Calculated properties

Q: What does HSE06 give for the neutral point defect V_In in ordered In0.5Ga0.5P (R-3m) (cell size N_atoms = 32) (remark: doubtful)?
A: The net μ_spin per cell is 0.500 μB and the largest single-site spin moment (m_max) is 0.067 μB.

Task: estimate the SOGGA11 result for GaScInN3 (Cc) (remark: doubtful).
Answer: orientationally averaged effective hole mass (harmonic average) 2.891 m0

Q: What does HSE06 give for the (0001) surface of Ag3Zn3Al (P63/m) (11.1 Å film)?
A: The calculated electronic band gap is 0.00 eV.

Q: What does vdW-DF2 give for CdBe3Te4 (I-42m)?
A: The heat of formation is -0.35 eV/atom.